| Crystal | System | Theory | Remark | Result |
|---|---|---|---|---|
| TiN(111), with a full layer of O in the places of the next N, and H on one O in three, carrying the product of O-H* + MoO2Cl2 → O-MoO2Cl* + HCl | reaction MoO2Cl* + H2 → MoHO2* + HCl, 0.93 nm² supercell, gas pressure 10 Pa | transition-state theory on optB88-vdW//r2SCAN+rVV10 | not checked against measurements; a structure isn't fully relaxed; includes a surface proton's move; with estimated vibrations | Arrhenius activation energy of the surface reaction starting from the adsorbed state at 250 °C 1.48 eV; log k (base 10, k in s⁻¹) for the surface reaction from the adsorbed state at 250 °C -2.4 |
| amorphous Si3N4, surface groups: 4.3 NH2/nm² + 4.3 NH/nm² | reaction N-H* + AlMe3 → N-AlMe2* + CH4 (AlMe3 = trimethylaluminium), 1.16 nm² supercell, gas pressure 10 Pa | transition-state theory on r2SCAN+rVV10 | this method missed its lab check on sticking probabilities; its edge-sharing tetrahedra may be unusually reactive; one patch of a glass that a learned potential made; the slab has a lower form | Arrhenius activation energy of the surface reaction starting from the adsorbed state at 250 °C 0.89 eV; log10 of the prefactor of the reaction from the adsorbed state in s⁻¹ at 250 °C 12.5; log k (base 10, k in s⁻¹) for the surface reaction from the adsorbed state at 250 °C 3.9; log10 of the reverse rate constant in s⁻¹ at 250 °C 2.2; log10 of the reactive sticking coefficient at 250 °C -0.4 |
| amorphous Al2O3 with 7.2 OH per 100 Å² of surface | reaction [C2H3O2]* + Hf(NMe2)4 → NMe2* + [C2H3O2]Hf(NMe2)3* (Hf(NMe2)4 = tetrakis(dimethylamido)hafnium) at a full inhibitor layer of acetic acid (bound by AcOH + OH* → C2H3O2* + H2O; 5.4 per nm²), less one molecule per cell,, 1.11 nm² supercell, gas pressure 10 Pa | transition-state theory on rev-vdW-DF2//r2SCAN+rVV10 | not checked against measurements; one patch of a glass that a learned potential made; the reference layer relaxed to a lower form; the slab has a lower form; with estimated vibrations | Arrhenius activation energy of the surface reaction starting from the adsorbed state at 250 °C 1.86 eV; log k (base 10, k in s⁻¹) for the surface reaction from the adsorbed state at 250 °C -4.8; log10(r_fwd / s⁻¹) per site at 250 °C, reverse reaction neglected -16.0 |
| amorphous HfO2 with 6.7 OH per 100 Å² of surface | reaction O-H* + Hf(NMe2)4 → O-Hf(NMe2)3* + HNMe2 (Hf(NMe2)4 = tetrakis(dimethylamido)hafnium) at a full inhibitor layer of hexamethyldisilazane (bound by SiMe3(NHSiMe3) + H* → SiC3H9* + SiC3H11N; 2.5 per nm²), 1.19 nm² supercell, gas pressure 10 Pa | transition-state theory on rev-vdW-DF2//r2SCAN+rVV10 | not checked against measurements; one patch of a glass that a learned potential made; the top may be a constrained point on the way into the layer; with estimated vibrations | Arrhenius activation energy of the surface reaction starting from the adsorbed state at 250 °C 1.51 eV; log k (base 10, k in s⁻¹) for the surface reaction from the adsorbed state at 250 °C -4.7; log10 of the reactive sticking coefficient at 250 °C -18.3 |